Calculations on a substitutional Na impurity at the Cd site in AgCdAlTe3 (Cm) (1 out of 6) with hybrid DFT (HSE06) yield a substitution energy of 0.23 eV.